DFT results

## a-Al0.9Zn0.1O1.24N0.14/4H-SiC heterojunction
dielectric-dependent PBE0 results
remark: a learned potential made the glass
calculated band-gap energy of the gate insulator: 6.019 eV

## a-Nb0.9Hf0.1O2.45/single-layer tungsten disulfide heterojunction
dielectric-dependent PBE0 results
remark: a learned potential made the glass; this method failed its lab check
calculated band-gap energy of the gate insulator: 5.354 eV